Within r2SCAN, for the best-conducting or the mean polarisation, LiMgCd (I4mm) is found to have a lowest plasmon energy ħω_p (highest-conductivity or averaged polarization) of 9.80 eV. trigonal HfTiCCl2 (P3m1) was studied in r2SCAN+rVV10, for the best-conducting or the mean polarisation, where its lowest plasmon energy ħω_p (highest-conductivity or averaged polarization) equals 2.24 eV. Within r2SCAN, for the best-conducting or the mean polarisation, tetragonal Mg5Pd (P4/mmm) is found to have a lowest plasmon energy ħω_p (highest-conductivity or averaged polarization) of 10.06 eV. Sr2ThS3 (C2/m) was studied in r2SCAN, for the best-conducting or the mean polarisation, where its lowest plasmon energy ħω_p (highest-conductivity or averaged polarization) equals 1.92 eV. Within r2SCAN, for the best-conducting or the mean polarisation, rhombohedral Li15Cu8Al6 (R-3m) is found to have a lowest plasmon energy ħω_p (highest-conductivity or averaged polarization) of 3.05 eV. CaY2Sn2 (P4/mbm) (wavelength: 300, thickness: 10) was studied in PBE, for the best-conducting or the mean polarisation, where its lowest plasmon energy ħω_p (highest-conductivity or averaged polarization) equals 12.50 eV. rhombohedral tin triphosphide (R-3m) was studied in r2SCAN, for the best-conducting or the mean polarisation (remark: above a zero of ε1 at 1.13 eV that is too damped to count), where its lowest plasmon energy ħω_p (highest-conductivity or averaged polarization) equals 17.98 eV. hexagonal Mg6AuGa2 (P-6) was studied in r2SCAN, for the best-conducting or the mean polarisation, where its lowest plasmon energy ħω_p (highest-conductivity or averaged polarization) equals 12.06 eV. orthorhombic LiNiGe2 (Pbam) (wavelength: 800, thickness: 10) was studied in r2SCAN, for the best-conducting or the mean polarisation, where its lowest plasmon energy ħω_p (highest-conductivity or averaged polarization) equals 17.66 eV. hexagonal sodium auride (P63/mmc) (wavelength: 633, thickness: 10) was studied in PBEsol, for the best-conducting or the mean polarisation, where its lowest plasmon energy ħω_p (highest-conductivity or averaged polarization) equals 6.55 eV. YMg2Ni (Cmcm) was studied in r2SCAN, for the best-conducting or the mean polarisation, where its lowest plasmon energy ħω_p (highest-conductivity or averaged polarization) equals 11.88 eV. Within r2SCAN+rVV10, for the best-conducting or the mean polarisation, BaZnBi2 (I4/mmm) is found to have a lowest plasmon energy ħω_p (highest-conductivity or averaged polarization) of 11.50 eV. Within PBE, for the best-conducting or the mean polarisation, tetragonal LiBa2Bi3 (I4mm) (wavelength: 1064, thickness: 10) is found to have a lowest plasmon energy ħω_p (highest-conductivity or averaged polarization) of 9.13 eV. Zr3ZnC (Pm-3m) (wavelength: 633, thickness: 10) was studied in PBEsol, for the best-conducting or the mean polarisation (remark: above a zero of ε1 at 0.66 eV that is too damped to count), where its lowest plasmon energy ħω_p (highest-conductivity or averaged polarization) equals 15.64 eV. Within r2SCAN+rVV10, for the best-conducting or the mean polarisation, InTe (Pm-3m) is found to have a lowest plasmon energy ħω_p (highest-conductivity or averaged polarization) of 14.13 eV. trigonal Zn8BN (P3m1) (wavelength: 532, thickness: 10) was studied in PBEsol, for the best-conducting or the mean polarisation, where its lowest plasmon energy ħω_p (highest-conductivity or averaged polarization) equals 1.37 eV. rhombohedral Li2Mg2In (R-3m) was studied in r2SCAN, for the best-conducting or the mean polarisation, where its lowest plasmon energy ħω_p (highest-conductivity or averaged polarization) equals 11.10 eV. tetragonal Na3Li2Bi4 (I4/mmm) was studied in r2SCAN+rVV10, for the best-conducting or the mean polarisation, where its lowest plasmon energy ħω_p (highest-conductivity or averaged polarization) equals 5.34 eV. SrPd3B2 (P6/mmm) (wavelength: 532, thickness: 10) was studied in PBEsol, for the best-conducting or the mean polarisation, where its lowest plasmon energy ħω_p (highest-conductivity or averaged polarization) equals 12.02 eV. Within r2SCAN, for the best-conducting or the mean polarisation, Mg2Au2Sn (P-3m1) is found to have a lowest plasmon energy ħω_p (highest-conductivity or averaged polarization) of 10.21 eV. Within r2SCAN, for the best-conducting or the mean polarisation, tetragonal NaMgPd2Sb2 (P-4m2) is found to have a lowest plasmon energy ħω_p (highest-conductivity or averaged polarization) of 2.46 eV. Within r2SCAN+rVV10, for the best-conducting or the mean polarisation, tetragonal Pt3ZnAl5 (I-4m2) is found to have a lowest plasmon energy ħω_p (highest-conductivity or averaged polarization) of 17.20 eV. Within PBEsol, for the best-conducting or the mean polarisation, rhombohedral LiIrO3 (R3c) (wavelength: 633, thickness: 200) is found to have a lowest plasmon energy ħω_p (highest-conductivity or averaged polarization) of 1.91 eV. Within r2SCAN, for the best-conducting or the mean polarisation, Ta3Ga (Pm-3n) (wavelength: 633, thickness: 10) is found to have a lowest plasmon energy ħω_p (highest-conductivity or averaged polarization) of 20.33 eV.